Calculated properties

| crystal | symmetry | functional | result |
|---|---|---|---|
| SrYNi<sub>2</sub>P<sub>2</sub> | P-3m1 | DFT (r2SCAN) | elastic constant (C11) 204 GPa; elastic constant (C12) 80.8 GPa; elastic constant (C13) 60.5 GPa; elastic constant (C33) 147 GPa; elastic constant (C44) 50.3 GPa; elastic constant (C14) -0.1 GPa |
| KMn<sub>5</sub>S<sub>8</sub> | P-1 | DFT (r2SCAN) | net magnetic moment 0.00 μB per atom |
| MgSnF<sub>4</sub> | P-1 | DFT (r2SCAN) | electrons per atom (filled shells, Sn 5s) 1.7; band centre from the valence band top (filled shells, Sn 5s) -3.40 eV; electrons per atom (filled shells, Sn 5p) 0.9; band centre from the valence band top (filled shells, Sn 5p) -3.96 eV; electrons per atom (filled shells, F 2p) 5.7; band centre from the valence band top (filled shells, F 2p) -4.05 eV |
| RbAgAuCl<sub>6</sub> | P1 | r²SCAN+rVV10 shifted to the HSE06 gap | refractive index at 589 nm (at 49° from b) 1.83; refractive index at 589 nm (at 41° from a) 2.78; refractive index at 589 nm (at 28° from c) 2.86 |
| CrNi<sub>5</sub>Rh<sub>2</sub> | Pbam | DFT (r2SCAN) | resistivity times mean free path along worst axis 9.84 ×10⁻¹⁶ Ω m²; spin polarisation of current -27 % |
| AuInCl4 | I-4 | r²SCAN+rVV10 shifted to the HSE06 gap | refractive index at long wavelengths 1.89; electronic permittivity 3.58; refractive index at 589 nm 1.95; birefringence at long wavelengths 0.012; birefringence at 589 nm 0.013; Abbe number 19 |
| Ba<sub>3</sub>Sb<sub>4</sub> | Fdd2 | r²SCAN+rVV10 | mean Bader basin volume (Ba) 30.3 Å³; mean Bader basin volume (Sb) 46.5 Å³ |
| Gd<sub>2</sub>SbI<sub>2</sub> | P-3m1 | r²SCAN+rVV10 | band centre from the Fermi level (filled shells, Sb 5p) -2.94 eV; electrons per atom (filled shells, I 5p) 5.2; band centre from the Fermi level (filled shells, I 5p) -4.45 eV |
| LaBiRu<sub>2</sub>O<sub>7</sub> | Imma | DFT (r2SCAN) | mean Bader charge (La) 2.17 e; mean Bader charge (Bi) 1.96 e; mean Bader charge (Ru) 1.87 e; mean Bader charge (O) -1.12 e |
| La<sub>4</sub>GeSb<sub>2</sub>Se | P2/m | hybrid DFT (HSE06) | theoretical band gap 0.00 eV |
| Li<sub>3</sub>Ir<sub>2</sub>Ga<sub>3</sub> | R3m | DFT (r2SCAN) | colour CIELAB (L*) 81; colour CIELAB (a*) 2; colour CIELAB (b*) 4; colour CIELAB (C*) 5 |
| NaTl<sub>2</sub>In<sub>3</sub>Br<sub>6</sub> | C2/m | r²SCAN+rVV10 | mean Bader charge (Na) 0.87 e; mean Bader charge (Tl) 0.66 e; mean Bader charge (In) 0.72 e; mean Bader charge (Br) -0.72 e |